Calculated properties

At the hybrid DFT (HSE06) level, Al on Hf's site next to interstitial Cu in monoclinic HfO2 (P21/c) (charge +1, spin 1/2, about C1 symmetry, nucleus: Hf with 7 O at 2.04 to 2.22 Å, 3.88 Å from the atom with the most spin) (remark: hardly checked against measurements for such a metal; the isotropic part lacks core polarization) shows a hafnium-177 hyperfine interaction tensor eigenvalue closest to zero of 2.34 MHz, an intermediate-magnitude principal value of the ¹⁷⁷Hf hyperfine tensor of 2.36 MHz and a ¹⁷⁷Hf HFC principal value A$_{ii}$ (greatest in magnitude) of 4.53 MHz.
At the hybrid DFT (HSE06) level, a substitutional lanthanum impurity at the zirconium site in ordered Hf$_{0.5}$Zr$_{0.5}$O$_{2}$ (No. 7) (polar orthorhombic phase, Hf and Zr in alternate (001) planes, charge +1, spin 1, about C1 symmetry, nucleus: Hf with 7 O at 2.02 to 2.27 Å, 8.31 Å from the atom with the most spin) (remark: a lower, rearranged state exists; the defect's images may have set the spin's place; the isotropic part lacks core polarization) shows a hafnium-177 hyperfine interaction tensor eigenvalue closest to zero of 5.32 MHz, an intermediate-magnitude principal value of the ¹⁷⁷Hf hyperfine tensor of 5.48 MHz and a ¹⁷⁷Hf HFC principal value A$_{ii}$ (greatest in magnitude) of 12.9 MHz.